DFT results

appearance of I⁺ from gaseous GaI2 under electron impact (co-products: GaI + 2 e⁻)
functional: ωB97M-V//ωB97X-D3(BJ)
remark: not checked against measurements
0 K thermochemical threshold energy: 11.25 eV